First-principles data

1. Zr-Cu-Ag compound Zr$_4$CuAg [P4/mmm]: r²SCAN C$_{11}$ 176 GPa, C$_{12}$ 58.9 GPa, C$_{13}$ 95.1 GPa, C$_{33}$ 144 GPa, C$_{44}$ 66.6 GPa, C$_{66}$ 30.9 GPa
2. Hf-Mn-Ru compound Hf$_4$Mn$_3$Ru [P4/mmm]: r²SCAN C$_{11}$ 304 GPa, C$_{12}$ 64.6 GPa, C$_{13}$ 89.0 GPa, C$_{33}$ 218 GPa, C$_{44}$ 64.7 GPa, C$_{66}$ 61.3 GPa